When Na₂NiO₃ in C2/m is calculated with PBEsol+DMFT, the calculated band-gap energy is 1.24 eV.